Computed values

Formula; Symmetry; Case; Method; Remark; E_ads(dissociated CH₄, adjacent fragments, RPBE) [eV]
fluorite-type PtGa2; Fm-3m; (110) surface; RPBE; on (110), C next to Pt, H to Ga and Pt; 1.39